| crystal | system | theory | remark | result |
|---|---|---|---|---|
| TiCl4 adsorbed on bare monoclinic HfO2(001) | coverage 0.95 per nm², intact | rev-vdW-DF2//r2SCAN+rVV10 | not checked against measurements; the surface is metastable, as it has a lower form; at best metastable, as a reacted form is lower in r2SCAN+rVV10 | adsorption energy E_ads (negative = exothermic) -2.40 eV |
| SiH3CH3 on Si-terminated NbSi2(10-12) | - | rev-vdW-DF2 | this method missed its lab check | E_ads (negative if bound) -0.85 eV; formation energy w.r.t. CH4(g) + SiH4(g) + H2(g) -0.61 eV |
| MoO2I2 adsorbed on Si-terminated Mo5Si3(110) | - | rev-vdW-DF2 | this method missed its lab check | E_ads (negative if bound) -3.43 eV; formation energy taking Mo(s), HI(g), H2O(g) and H2(g) as the reference states -4.01 eV |
| MeOH adsorbed on bare rutile TiO2(110) | molecularly adsorbed at 0.87 per nm² | rev-vdW-DF2//r2SCAN+rVV10 | depends on the slab's thickness | adsorption energy E_ads (negative = exothermic) -1.21 eV |
| Rh(acac)(CO)2 adsorbed on Rh(111) precovered with 10.2 Si per nm² | 1.57 nm² cell, acac: acetylacetonate | optB88-vdW//rev-vdW-DF2 | the same calculation in rev-vdW-DF2 missed its lab check on clean surfaces | E_ads (negative if bound) -3.03 eV |
| butanal adsorbed on bare Mo(110) | molecularly adsorbed at 0.89 per nm² | vdW-DF2 | the same calculation in r2SCAN+rVV10 missed its lab check | adsorption energy E_ads (negative = exothermic) -1.44 eV |
| BF3 adsorbed on Si0.5Ge0.5(100)-(2×1), with one Cl on each dimer atom | coverage 0.82 per nm², intact | RPBE-D3//r2SCAN+rVV10 | not checked against measurements; one random arrangement of the alloy | adsorption energy E_ads (negative = exothermic) -0.11 eV |
| CHF3 on clean monoclinic ZrO2(-111) | molecularly adsorbed at 0.75 per nm² | RPBE-D3//r2SCAN+rVV10 | not checked against measurements | adsorption energy E_ads (negative = exothermic) -0.39 eV |
| HCOOH on beta-Si3N4 (0001) having 6.0 OH/nm² plus 6.0 NH/nm² | molecularly adsorbed at 0.67 per nm² | r2SCAN+rVV10 | not checked against measurements; the surface is metastable, as it has a lower form | adsorption energy E_ads (negative = exothermic) -0.73 eV |
| HCl on fluorinated bixbyite In2O3(111) (10.1 F/nm²) | molecularly adsorbed at 0.56 per nm² | r2SCAN+rVV10 | not checked against measurements; one of several forms of this termination; at best metastable, as a reacted form is lower in r2SCAN+rVV10 | adsorption energy E_ads (negative = exothermic) -0.47 eV |
| (3-aminopropyl)triethoxysilane adsorbed on Si(100)-(2×1), with one OH and one H on each dimer, and every OH on the same side of the row | coverage 0.42 per nm², intact | HSE06-D3//r2SCAN+rVV10 | not checked against measurements | adsorption energy E_ads (negative = exothermic) -1.41 eV |
| aniline adsorbed on amorphous SiO2 with 4.1 OH per nm² | molecularly adsorbed at 0.69 per nm² | HSE06-D3//r2SCAN+rVV10 | the same calculation in r2SCAN+rVV10 missed its lab check; one small patch, and a learned potential made the glass; the surface is metastable, as it has a lower form | adsorption energy E_ads (negative = exothermic) -1.16 eV |
| atomic F on mono-Cl-terminated Ge(111) | θ = 0.80 nm⁻² | rev-vdW-DF2//r2SCAN+rVV10 | not checked against measurements; the gap nearly closes, so it's sensitive to the cell and method | adsorption energy E_ads (negative = exothermic) -2.92 eV; energy of adsorption from half an isolated F2 molecule -1.74 eV |
| adsorbed atomic F on Al-terminated RuAl(100) precovered with 7.4 × 10¹⁴ C atoms/cm² | surface cell area 1.07 nm² | rev-vdW-DF2 | this method missed its lab check on clean surfaces; the surface itself rearranges; the layer rearranges into a lower form than its reference; the layer has a lower arrangement that the search missed; the search may have missed a lower arrangement of the layer | E_ads (negative if bound) -5.85 eV; change in E_ads with respect to the pristine surface (positive = less strongly bound) 0.08 eV |
| N2O adsorbed on the clean MgO(100) surface | molecularly adsorbed at 0.71 per nm² | r2SCAN+rVV10 | - | adsorption energy E_ads (negative = exothermic) -0.33 eV |
| HF on the (111) surface of iridium | - | rev-vdW-DF2 | this method missed its lab check | E_ads (negative if bound) -0.17 eV |
| Al(dmap)I2 adsorbed on Al-terminated θ-CuAl2(001) | dmap: 1-dimethylamino-2-propoxide | r2SCAN+rVV10//rev-vdW-DF2 | the same calculation in rev-vdW-DF2 missed its lab check; some starts fell apart, so it may be short-lived | E_ads (negative if bound) -2.18 eV; formation energy (against Al(s), CH4(g), H2O(g), NH3(g), HI(g) and H2(g)) -1.06 eV |
| SiH2(NMe2)2 adsorbed on bare TiN(100) | molecularly adsorbed at 0.86 per nm² | rev-vdW-DF2 | the same calculation in r2SCAN+rVV10 missed its lab check | adsorption energy E_ads (negative = exothermic) -2.20 eV |
| HfCp(NMe2)3 adsorbed on bare C54-TiSi2(001) | coverage 0.64 per nm², intact | r2SCAN+rVV10 | not checked against measurements; partly dissociated, with a bond stretched by over 18%; the thin slab distorts; the surface is metastable, as it has a lower form | adsorption energy E_ads (negative = exothermic) -1.81 eV |
| Sn(NMe2)4 adsorbed on bare AlN(10-10) | molecularly adsorbed at 0.59 per nm² | rev-vdW-DF2//r2SCAN+rVV10 | not checked against measurements; at best metastable, as a reacted form is lower in r2SCAN+rVV10 | adsorption energy E_ads (negative = exothermic) -4.82 eV |
| SiH(NMe2)3 adsorbed on bare rutile SnO2(110) | molecularly adsorbed at 0.78 per nm² | HSE06-D3//r2SCAN+rVV10 | not checked against measurements; depends on the slab's thickness; at best metastable, as a reacted form is lower in r2SCAN+rVV10 | adsorption energy E_ads (negative = exothermic) -2.50 eV |
| BMe3 adsorbed on hydroxylated α-Al2O3(0001), with 15.3 bridging OH per nm² | molecularly adsorbed at 0.73 per nm² | RPBE-D3//r2SCAN+rVV10 | not checked against measurements | adsorption energy E_ads (negative = exothermic) -0.51 eV |
| WOF4* on Si-terminated t-WSi2(112) | - | optB88-vdW//rev-vdW-DF2 | the same calculation in rev-vdW-DF2 missed its lab check | E_ads (negative if bound) -0.69 eV; formation energy taking W(s), HF(g), H2O(g) and H2(g) as the reference states -3.20 eV |
| C2H2 on the mixed aluminum/rhodium-terminated RhAl (110) surface | - | r2SCAN+rVV10//rev-vdW-DF2 | the same calculation in rev-vdW-DF2 missed its lab check | E_ads (negative if bound) -2.67 eV; formation energy referenced to gas-phase CH4 and H2 2.24 eV |
| SiH2Cl2 adsorbed on δ-Ni2Si(100) (b < a < c setting) with Ni termination | - | optB88-vdW//rev-vdW-DF2 | the same calculation in rev-vdW-DF2 missed its lab check | E_ads (negative if bound) -1.72 eV; formation energy w.r.t. HCl(g) + SiH4(g) + H2(g) -3.37 eV |
| MoO2Cl2 adsorbed on a free monolayer of MoS2 | coverage 0.72 per nm², intact | HSE06-D3//r2SCAN+rVV10 | not checked against measurements | adsorption energy E_ads (negative = exothermic) -0.72 eV |
| freestanding MoSe2 monolayer with adsorbed H2O | molecularly adsorbed at 0.66 per nm² | r2SCAN+rVV10 | not checked against measurements | adsorption energy E_ads (negative = exothermic) -0.15 eV |
| AlCpCl2 adsorbed on Al-terminated Al3Ti(110) | - | r2SCAN+rVV10//rev-vdW-DF2 | the same calculation in rev-vdW-DF2 missed its lab check | E_ads (negative if bound) -2.14 eV; formation energy taking Al(s), CH4(g), HCl(g) and H2(g) as the reference states 2.08 eV |
| HCl adsorbed on bare CoSi2(111), ending in a Si-Co-Si trilayer | coverage 0.91 per nm², intact | rev-vdW-DF2 | not checked against measurements | adsorption energy E_ads (negative = exothermic) -0.21 eV |
| Rh(CH2CHCH2)3/RhSi(011) (MnP-type, Si-terminated, axes b < a < c) | - | RPBE//rev-vdW-DF2 | the same calculation in rev-vdW-DF2 missed its lab check | E_ads (negative if bound) -0.20 eV; reaction energy of formation from solid rhodium, gaseous CH4 and gaseous H2 11.30 eV |